At the r2SCAN meta-GGA level, interstitial hydrogen in amorphous indium tantalum oxide (In:Ta = 5:1) (defect charge -1, H lying 2.15 Å from the closest O and bound to Ta at 1.77 Å and to In at 2.05 and 2.14 Å) (remark: a learned potential made the glass; this method's wavenumbers just missed their lab check) shows a highest H vibrational frequency in the harmonic approximation of 1831 1/cm and a Bader net charge on hydrogen of -0.49 e.
At the r2SCAN meta-GGA level, interstitial hydrogen in amorphous indium tungsten oxide (In:W = 5:1) (two H–In bonds (1.78 Å, 2.16 Å), first O neighbour of H at 2.68 Å, defect in the -1 charge state) (remark: a learned potential made the glass; this method's wavenumbers just missed their lab check) shows a highest H vibrational frequency in the harmonic approximation of 1581 1/cm and a Bader net charge on hydrogen of -0.42 e.
At the r2SCAN meta-GGA level, interstitial hydrogen in amorphous indium titanium oxide (In:Ti = 5:1) (two H–Ti bonds (1.89 Å, 2.00 Å), first O neighbour of H at 2.34 Å, defect in the -1 charge state) (remark: a learned potential made the glass; this method's wavenumbers just missed their lab check) shows a highest H vibrational frequency in the harmonic approximation of 1330 1/cm and a Bader net charge on hydrogen of -0.55 e.
According to r2SCAN meta-GGA, V_OH defect (one H inside an O vacancy) in a-In-W-Zn-O with In:W:Zn = 3:1:2 (charge: -1, H–Zn bond: 1.68 Å, H–In bond: 1.90 Å, nearest O to H: 2.65 Å) (remark: a learned potential made the glass; this method's wavenumbers just missed their lab check) has a highest H vibrational frequency in the harmonic approximation of 1578 1/cm and a Bader net charge on hydrogen of -0.46 e.
At the r2SCAN meta-GGA level, interstitial hydrogen in amorphous indium germanium oxide (In:Ge = 5:1) (total charge -1, r(Ge–H) = 1.53 Å, r(H···O) = 2.40 Å to the nearest O) (remark: a learned potential made the glass; this method's wavenumbers just missed their lab check) shows a highest H vibrational frequency in the harmonic approximation of 2027 1/cm and a Bader net charge on hydrogen of -0.31 e.
According to r2SCAN meta-GGA, one H trapped in an O vacancy in amorphous SnO₂ (total charge +1, r(Sn–H) = 1.69 Å, r(H···O) = 2.65 Å to the nearest O) (remark: a learned potential made the glass; this method's wavenumbers just missed their lab check) has a highest H vibrational frequency in the harmonic approximation of 1980 1/cm and a Bader net charge on hydrogen of -0.26 e.
According to r2SCAN meta-GGA, interstitial H in amorphous In-Sn oxide (In:Sn = 1:1) (charge -1, with H bonded to In at 1.77 Å, Sn at 1.97 Å, and 2.47 Å from the nearest O) (remark: a learned potential made the glass; this method's wavenumbers just missed their lab check) has a highest H vibrational frequency in the harmonic approximation of 1684 1/cm and a Bader net charge on hydrogen of -0.42 e.
At the r2SCAN meta-GGA level, interstitial H in amorphous In2O3 (in cells of 150 atoms) (total charge -1, r(In–H) = 1.75 Å, r(H···O) = 2.60 Å to the nearest O) (remark: a learned potential made the glass; this method's wavenumbers just missed their lab check) shows a highest H vibrational frequency in the harmonic approximation of 1619 1/cm and a Bader net charge on hydrogen of -0.37 e.
At the r2SCAN meta-GGA level, interstitial hydrogen in amorphous indium tin oxide (In:Sn = 9:1) (two H–In bonds (1.77 Å, 2.04 Å), first O neighbour of H at 2.43 Å, defect in the -1 charge state) (remark: a learned potential made the glass; this method's wavenumbers just missed their lab check) shows a highest H vibrational frequency in the harmonic approximation of 1736 1/cm and a Bader net charge on hydrogen of -0.44 e.
According to r2SCAN meta-GGA, V_OH defect (one H inside an O vacancy) in a-In-Ga-Sn-O with In:Ga:Sn = 1:1:1 (two H–Ga bonds (1.62 Å, 1.90 Å), first O neighbour of H at 2.69 Å, defect in the +1 charge state) (remark: a learned potential made the glass; this method's wavenumbers just missed their lab check) has a highest H vibrational frequency in the harmonic approximation of 1696 1/cm and a Bader net charge on hydrogen of -0.45 e.
According to r2SCAN meta-GGA, V_OH defect (one H inside an O vacancy) in a-Ga-Sn-Zn-O with Ga:Sn:Zn = 1:2:4 (charge: -1, H–Ga bond: 1.60 Å, H–Zn bond: 1.76 Å, nearest O to H: 2.56 Å) (remark: a learned potential made the glass; this method's wavenumbers just missed their lab check) has a highest H vibrational frequency in the harmonic approximation of 1836 1/cm and a Bader net charge on hydrogen of -0.45 e.